Computed values

We ran hybrid DFT (HSE06) on a Hg dopant on an In site (HgIn) (site 2 of 2) in Rb4In2S5 (P-1) (substituted fraction x = 1/8) and found that its calculated width of the largest electronic gap close to E_F is 2.532 eV, its calculated energy of the lowest unoccupied state relative to the highest occupied state is 0.490 eV, its M_tot per cell is 1 μB and its largest single-site spin moment (m_max) is 0.247 μB.
We ran DFT (r2SCAN) on La2Zn3Ge (Pmm2) and found that its unit cell dimension a is 4.232 Å, its lattice constant b is 4.331 Å and its c is 7.677 Å.
When Hf4MnFe3 (P4/mmm) is calculated with PET-OMat-S (machine-learned potential), the formation energy from the elements is -0.30 eV per atom.
We ran r2SCAN+rVV10 on a neutral W antisite on the Hf site (WHf) in Hf2WGa2 (P4/mbm) (relative to the pure elements, supercell of 30 atoms) (remark: doubtful: it includes the strain energy of another functional's geometry) and found that its formation energy E_f is 1.40 eV.
We ran DFT (r2SCAN) on Zr2TiVC4(11-20) surface (R3m) (slab thickness = 6.3 Å) and found that its N(E) within ~0.2 eV of E_F is 0.425 states/eV per atom.
When Nb5Ir4Rh(101) surface (P4/mmm) (slab thickness = 11.2 Å) is calculated with DFT (PBEsol), the surface energy per unit area is 2.99 J/m².
We ran PET-OMAD-S (machine-learned potential) on InGa4NAs4 (Cm) and found that its volume is 20.8 Å^3/atom.
When a neutral Te antisite on the Sc site (TeSc) (12-fold site) in Sc5Te4 (I4/m) (27-atom host supercell) is calculated with DFT (r2SCAN), the N(E) within ~0.4 eV of E_F is 0.923 states/eV per atom.